Computed values

Crystal; Symmetry; Case; Functional; Remark; Result
hafnium titanium platinum sulfide (HfTiPtS6); P3m1; -; HSE06+D3(BJ); -; computed smallest direct gap 1.149 eV
Sr2CdGeN; P2_1/m; -1% (001) biaxial strain; hybrid DFT (HSE06); -; volume 24.8 Å³ per atom
NbPt intermetallic; Pmma; -; HSEsol; -; volume 15.7 Å³ per atom
KScSSe; R3m; -; DFT (PBEsol); -; energy of formation -1.71 eV per atom
tin lead selenide (Sn4PbSe5); I4/m; -1.2% strain applied along the [100] axis; DFT (r2SCAN); -; "energy relative to the unstrained cell 1.222 meV/atom; uniaxial stress, positive in tension -1.152 GPa"
GeH3Br; Cmc2_1; -; MACE-MPA-0+D3(BJ) (machine-learned potential); "doubtful: it relaxed to a cell whose proportions differ from the given one's by over 8%; without LO-TO splitting"; top optical phonon 2070 cm⁻¹
Hf2ZrCo intermetallic; Cmc2_1; -1.6% strain applied along the [100] axis; DFT (r2SCAN); -; "longest distance from Zr to its first shell of neighbours 2.557 Å; mean transverse strain 0.542 %"
SrCuMnGe2; F222; I-4m2 order; HSEsol; -; "density of states within about 0.4 eV of the Fermi level 0.199 states/eV per atom; spin polarisation near the Fermi level 41.20 %; largest spin moment on one atom 4.000 μB"